compound, symmetry, case, functional, remark, result, observed
Hg₂TeCl₃, "P2₁/c, no. 14", -, r2SCAN+D4, -, density 6.21 g/cm³; energy above competing phases 6 meV/atom, -
Ca₃Zn₂Sn₃, "Cmcm, no. 63", (041) surface plane, r2SCAN meta-GGA, -, work function 2.9 eV, -
Ge(TeO₃)₂, "P2₁/c, no. 14", -, HSE06 hybrid DFT, -, calculated band gap 5.4 eV, -
LaSb₃S₆, "P2₁/m, no. 11", -, HSE06 hybrid DFT, -, volume 27 Å³/atom, -
MoAs₂O₇, "P2₁/c, no. 14", -, DD-RSH-CAM with spin-orbit coupling, -, calculated band gap 5.1 eV, -
Rh₅AgZn₆, "Immm, no. 71", -, r2SCAN meta-GGA, -, volume 14 Å³/atom, -
vanadium(V) oxide (V₂O₅), "Pnma, no. 62", Mn substituting for vanadium (Mn(V)), "r2SCAN+rVV10, against HSE06's band edges", -, "defect's donor level, below the conduction-band bottom 1.97 eV; defect's acceptor level, above the valence-band top 2.64 eV; defect's deepest level, from the nearer band edge 1.59 eV", -
Mn₃ZnN antiperovskite, -, -, r2SCAN meta-GGA, -, formation energy -0.4 eV/atom, -
ScTa4C4, I4/m, -, r2SCAN meta-GGA, -, calculated band gap 0.0 eV, -
TlSe-type InGaTe2, I4/mcm, -, r2SCAN+rVV10, -, density 6.12 g/cm³; cohesive energy 3.02 eV/atom; states at Fermi level 0.049 per eV per atom, -
GdV₂O₄, "Pnma, no. 62", -, r2SCAN+rVV10, -, largest atomic moment 6.83 μB; magnetisation 0.00 T; lead of parallel spins over the best other order -58 meV per magnetic atom, -
anti-NiAs-type niobium mononitride, -, (10-10) surface plane, r2SCAN meta-GGA, -, surface energy 2.5 J/m2, -
Ho₅Sb₃, "P6₃/mcm, no. 193", -, r2SCAN meta-GGA, 4f moments left out; the magnetic order is undecided, largest atomic moment 0.17 μB; magnetisation 0.05 T; size of the spin polarisation at Fermi level 12 %, -
Cu2Sb-type MnAlGe, P4/nmm, -, r2SCAN meta-GGA, -, magnetic moment 0.8 μB/atom, saturation moment per atom 0.567 μB (Cu2Sb type)
GdSc₂N₃, "P-3m1, no. 164", -, r2SCAN meta-GGA, -, bulk modulus 190 GPa, -
calcium selenite (CaSeO₃), "P2₁/c, no. 14", -, G₀W₀@r2SCAN, -, calculated band gap by G0W0 7.07 eV, -